Computed values

delafossite CuInO2 by an independent-particle absorption spectrum (r2SCAN+rVV10, shifted to HSE06's gap) → electronic contribution to the relative permittivity at the independent-particle level 4.32, spread of the absorption onset energy E_onset between polarisations 0.34 eV, calculated optical absorption edge minus bandgap 1.41 eV
Na4SrAs2 (R-3m) by r2SCAN+rVV10 with independent particles and r2SCAN+rVV10's gap → electronic contribution to the relative permittivity at the independent-particle level 7.77, spread of the absorption onset energy E_onset between polarisations 0.08 eV
KSrAs (Pnma) by r2SCAN+rVV10 with independent particles and r2SCAN+rVV10's gap → electronic contribution to the relative permittivity at the independent-particle level 6.24, spread of the absorption onset energy E_onset between polarisations 0.42 eV
Na2CdTe2 (Ibam, orthorhombic) by an independent-particle absorption spectrum (r2SCAN+rVV10, shifted to HSE06's gap) → electronic contribution to the relative permittivity at the independent-particle level 5.94, spread of the absorption onset energy E_onset between polarisations 0.26 eV, calculated optical absorption edge minus bandgap 0.10 eV
CdAs2O6 (P-31m, trigonal) by r2SCAN with independent particles and HSE06's gap → electronic contribution to the relative permittivity at the independent-particle level 3.59, νd 46.5, spread of the absorption onset energy E_onset between polarisations 0.23 eV, absorption coefficient at 589 nm 0.00 per μm
GaAlSe2 (R3m, rhombohedral), gap: HSE06, wavelength: 589, thickness: 500 by r2SCAN with independent particles and HSE06's gap → electronic contribution to the relative permittivity at the independent-particle level 6.75
BaSbClF6 (R3m, rhombohedral) by an independent-particle absorption spectrum (r2SCAN, shifted to HSE06's gap) → electronic contribution to the relative permittivity at the independent-particle level 2.26, νd 52.2, spread of the absorption onset energy E_onset between polarisations 0.60 eV, calculated optical absorption edge minus bandgap 0.22 eV
Na2CuAs (Cmcm, orthorhombic) by an independent-particle absorption spectrum (r2SCAN, shifted to HSE06's gap) → electronic contribution to the relative permittivity at the independent-particle level 8.87, Δn(ω→0) in the IPA 0.832, long-wavelength refractive index (IPA) 2.98, spread of the absorption onset energy E_onset between polarisations 0.51 eV, calculated optical absorption edge minus bandgap 0.34 eV